Computed values

We ran r2SCAN+rVV10 on LaPd3(100) deposited on SrCaGe(001), coincidence cell 3 (remark: this method failed a lab check: work of separation) and found that its work of separation is 2.47 J/m².
We ran r2SCAN+rVV10 on P4/mmm TiAl(110) on P63/mmc InSe(0001) (remark: this method failed a lab check: work of separation) and found that its work of separation is 1.18 J/m².
We ran r2SCAN+rVV10 on P-3c1 Mg4Nb2O9(0001) on F-43m CdTe(111)B and found that its work of separation is 0.748 J/m², its shortest distance across is 2.23 Å and its interface dipole is -0.489 eV.
When the Si0.84375Ge0.15625/Si0.90625Ge0.09375 heterojunction, pseudomorphic on Si0.90625Ge0.09375(001) is calculated with HSE06 with spin–orbit coupling, the electron barrier from the first layer into the second is -0.0283 eV, the hole barrier from the first layer into the second is 0.0623 eV, the calculated first layer's gap is 1.05 eV and the calculated second layer's gap is 1.08 eV.
We ran HSE06 with r2SCAN's spin-orbit shift on a SnO/GaSe heterobilayer and found that its calculated lower sheet's gap is 2.98 eV and its calculated upper sheet's gap is 3.96 eV.
We ran r2SCAN+rVV10 with HSE06 band edges on ZnSe(110)/Ba3V2O8(01-12) and found that its valence offset (film less substrate) is 2.64 eV and its conduction offset (film less substrate) is -0.362 eV.
When ScB12(110)/LuNiSb(110) is calculated with r2SCAN+rVV10 with HSE06 band edges (remark: this method failed a lab check: a barrier's change between two metals on one substrate), the electron barrier is 0.395 eV and the hole barrier is -0.0511 eV.
When TiO2(112) [I41/amd]/BaWO4(001), coincidence cell 2 is calculated with r2SCAN+rVV10 with HSE06 band edges, the valence offset (film less substrate) is 0.903 eV and the conduction offset (film less substrate) is -1.72 eV.
We ran r2SCAN+rVV10 on MgAg(100) deposited on MgSiN2(100) (remark: this method failed a lab check: work of separation) and found that its work of separation is 1.54 J/m².
When K0.5Na0.5NbO3/BaTiO3 on K0.5Na0.5NbO3(001) is calculated with a dielectric-dependent hybrid with spin–orbit coupling, the hole barrier from the first layer into the second is -0.288 eV, the calculated first layer's gap is 3.07 eV and the calculated second layer's gap is 3.20 eV.
When Si(100)/LiF(100) is calculated with r2SCAN+rVV10 with HSE06 band edges, the valence offset (film less substrate) is 5.03 eV and the conduction offset (film less substrate) is -5.70 eV.
When a PtSe2/Cu2WS4 heterobilayer is calculated with r2SCAN+rVV10 with HSE06 band edges (remark: this method failed a lab check: barrier for holes), the hole barrier from the lower sheet into the upper is -0.479 eV.
We ran r2SCAN, for its lowest face on HfNZr2 [Cmc21] and found that its surface energy is 1.81 J/m² and its work function is 3.39 eV.
When F-43m InSb(110) on C2/c SrAl4O7(001) is calculated with r2SCAN+rVV10, the work of separation is 0.806 J/m², the shortest distance across is 2.13 Å and the interface dipole is 0.258 eV.
We ran r2SCAN+rVV10 with HSE06 band edges on Ag(100)/PdSe2(001) (remark: this method failed a lab check: a barrier's change between two metals on one substrate) and found that its hole barrier is 0.425 eV.
When P63/mmc Be(0001) on Fm-3m HfN(100) is calculated with r2SCAN+rVV10, the work of separation is 2.56 J/m², the shortest distance across is 1.83 Å and the contact potential is 3.22 eV.